Q: What does PET-MAD (a learned potential) give for Cu Σ3(112) with S_Cu at the tight GB site (2× cell)?
A: The segregation energy per defect is -0.28 eV and the excess volume is 0.608 Å.

Q: What does PET-MAD (a learned potential) give for the Mo Σ9(114) GB with two C interstitials (sites 1 and 2) plus substitutional C (large-volume site) and S (small-volume site)?
A: The segregation energy per defect is -0.817 eV and the excess volume is 1.78 Å.

Task: estimate the PET-MAD (a learned potential) result for a Σ13(510) grain boundary in Cu with O in hole 1.
Answer: segregation energy per defect -1.06 eV and excess volume 0.483 Å

Task: estimate the r²SCAN (relaxing) result for a (10-11) grain boundary in Ru with O in hole 1.
Answer: segregation energy per defect -1.17 eV, boundary energy -0.825 J/m², excess volume 0.596 Å and specific resistance 0.8067 fΩ m²

Q: What does PET-MAD (a learned potential) give for a (10-13) grain boundary in Ru with S in hole 1 and S for its roomy atom, in a 2-fold cell?
A: The segregation energy per defect is -0.84 eV and the excess volume is 0.635 Å.

Task: estimate the PET-MAD (a learned potential) result for the (10-11) ruthenium grain boundary containing an interstitial carbon impurity in cavity 1.
Answer: segregation energy per defect -0.456 eV, boundary energy -0.155 J/m² and excess volume 0.437 Å

Q: What does PET-MAD (a learned potential) give for a Σ7(123) tungsten grain boundary with co-segregated interstitial oxygen (site 2) and interstitial fluorine (site 3) in a cell enlarged 2-fold?
A: The segregation energy per defect is -3.69 eV and the excess volume is 0.647 Å.

Task: estimate the PET-MAD (a learned potential) result for Ru Σ7(0001) twist GB + vacancy (small-volume site).
Answer: segregation energy per defect -0.718 eV and excess volume 0.326 Å